Calculated properties

r²SCAN + spin-orbit coupling predicts that mobile electrons in orthorhombic Be₂ZnS₃ (Fdd2, no. 43) has a Seebeck coefficient (1e+18 cm⁻³ doping, 600 K) of -533 μV K⁻¹, a Seebeck coefficient (1e+19 cm⁻³ doping, 600 K) of -340 μV K⁻¹, a Seebeck coefficient (1e+20 cm⁻³ doping, 600 K) of -178 μV K⁻¹ and a Seebeck coefficient (1e+21 cm⁻³ doping, 600 K) of -58 μV K⁻¹.
r²SCAN + spin-orbit coupling gives holes in monoclinic Al₂Sr₃P₄ (C2/c, no. 15) a Seebeck coefficient (1e+18 cm⁻³ doping, 600 K) of 534 μV K⁻¹, a Seebeck coefficient (1e+19 cm⁻³ doping, 600 K) of 338 μV K⁻¹, a Seebeck coefficient (1e+20 cm⁻³ doping, 600 K) of 159 μV K⁻¹ and a Seebeck coefficient (1e+21 cm⁻³ doping, 600 K) of 43 μV K⁻¹.
r²SCAN + spin-orbit coupling predicts that holes in orthorhombic phosphorus dioxide fluoride (PO₂F) (P2₁2₁2₁, no. 19) (remark: The holes are so heavy that they may hop rather than move in bands, which the calculation assumes) has a Seebeck coefficient (1e+18 cm⁻³ doping, 600 K) of 844 μV K⁻¹, a Seebeck coefficient (1e+19 cm⁻³ doping, 600 K) of 646 μV K⁻¹, a Seebeck coefficient (1e+20 cm⁻³ doping, 600 K) of 448 μV K⁻¹ and a Seebeck coefficient (1e+21 cm⁻³ doping, 600 K) of 251 μV K⁻¹.
HSE06 + spin-orbit coupling predicts that mobile electrons in cubic HfRu₂Si (Fm3̄m, no. 225) has a Seebeck coefficient (1e+18 cm⁻³ doping, 600 K) of -743 μV K⁻¹, a Seebeck coefficient (1e+19 cm⁻³ doping, 600 K) of -558 μV K⁻¹, a Seebeck coefficient (1e+20 cm⁻³ doping, 600 K) of -360 μV K⁻¹ and a Seebeck coefficient (1e+21 cm⁻³ doping, 600 K) of -166 μV K⁻¹.
HSE06 + spin-orbit coupling predicts that holes in triclinic Sn₂B₂O₅ (P1, no. 1) has a Seebeck coefficient (1e+18 cm⁻³ doping, 600 K) of 746 μV K⁻¹, a Seebeck coefficient (1e+19 cm⁻³ doping, 600 K) of 548 μV K⁻¹, a Seebeck coefficient (1e+20 cm⁻³ doping, 600 K) of 348 μV K⁻¹ and a Seebeck coefficient (1e+21 cm⁻³ doping, 600 K) of 140 μV K⁻¹.
HSE06 + spin-orbit coupling predicts that mobile electrons in monoclinic TaBiBa₂O₆ has a Seebeck coefficient (1e+18 cm⁻³ doping, 600 K) of -564 μV K⁻¹, a Seebeck coefficient (1e+19 cm⁻³ doping, 600 K) of -371 μV K⁻¹, a Seebeck coefficient (1e+20 cm⁻³ doping, 600 K) of -208 μV K⁻¹ and a Seebeck coefficient (1e+21 cm⁻³ doping, 600 K) of -93 μV K⁻¹.
r²SCAN + spin-orbit coupling predicts that holes in Ca3Ga2Ge4O14 (C2) (remark: The holes are so heavy that they may hop rather than move in bands, which the calculation assumes) has a Seebeck coefficient (1e+18 cm⁻³ doping, 600 K) of 777 μV K⁻¹, a Seebeck coefficient (1e+19 cm⁻³ doping, 600 K) of 578 μV K⁻¹, a Seebeck coefficient (1e+20 cm⁻³ doping, 600 K) of 380 μV K⁻¹ and a Seebeck coefficient (1e+21 cm⁻³ doping, 600 K) of 176 μV K⁻¹.
r²SCAN + spin-orbit coupling predicts that electrons in PtSi3P2 (P1) (remark: The undoped crystal's own electrons and holes change the coefficient by 10 μV/K or more up to 10¹⁸ per cm³ at 900 K, and the second set's often at heavier doping and lower temperature too. Those values hang on the gap, and on giving electrons and holes the same relaxation time. r2SCAN usually makes a gap too narrow. HSE06 gives these bands a gap of 1.00 eV) has a Seebeck coefficient (1e+18 cm⁻³ doping, 600 K) of -472 μV K⁻¹, a Seebeck coefficient (1e+19 cm⁻³ doping, 600 K) of -282 μV K⁻¹, a Seebeck coefficient (1e+20 cm⁻³ doping, 600 K) of -137 μV K⁻¹ and a Seebeck coefficient (1e+21 cm⁻³ doping, 600 K) of -80 μV K⁻¹.
r²SCAN + spin-orbit coupling gives mobile electrons in chalcopyrite zinc silicon diphosphide (I4̄2d, no. 122) a Seebeck coefficient (1e+18 cm⁻³ doping, 600 K) of -580 μV K⁻¹, a Seebeck coefficient (1e+19 cm⁻³ doping, 600 K) of -384 μV K⁻¹, a Seebeck coefficient (1e+20 cm⁻³ doping, 600 K) of -203 μV K⁻¹ and a Seebeck coefficient (1e+21 cm⁻³ doping, 600 K) of -70 μV K⁻¹.
r²SCAN + spin-orbit coupling predicts that electrons in Lu2Si2O7 (P43212) has a Seebeck coefficient (1e+18 cm⁻³ doping, 600 K) of -491 μV K⁻¹, a Seebeck coefficient (1e+19 cm⁻³ doping, 600 K) of -296 μV K⁻¹, a Seebeck coefficient (1e+20 cm⁻³ doping, 600 K) of -123 μV K⁻¹ and a Seebeck coefficient (1e+21 cm⁻³ doping, 600 K) of -41 μV K⁻¹.
HSE06 + spin-orbit coupling gives mobile electrons in tetragonal Nb₃Sr₂RbO₁₀ (P4/mmm, no. 123) a Seebeck coefficient (1e+18 cm⁻³ doping, 600 K) of -491 μV K⁻¹, a Seebeck coefficient (1e+19 cm⁻³ doping, 600 K) of -293 μV K⁻¹ and a Seebeck coefficient (1e+20 cm⁻³ doping, 600 K) of -101 μV K⁻¹.
HSE06 + spin-orbit coupling gives holes in monoclinic Na₂SrMgP₂O₈ (C2/c, no. 15) (remark: The holes are so heavy that they may hop rather than move in bands, which the calculation assumes) a Seebeck coefficient (1e+18 cm⁻³ doping, 600 K) of 826 μV K⁻¹, a Seebeck coefficient (1e+19 cm⁻³ doping, 600 K) of 627 μV K⁻¹, a Seebeck coefficient (1e+20 cm⁻³ doping, 600 K) of 429 μV K⁻¹ and a Seebeck coefficient (1e+21 cm⁻³ doping, 600 K) of 234 μV K⁻¹.